DFT results

HSE12s run on YLuCl2Br4 (#5) (remark: doubtful: it includes the strain energy of another functional's geometry) finished: energy of mixing ΔE_mix (reference states: YClBr2 and LuClBr2, both in space group C2/m) = 0.105 meV/atom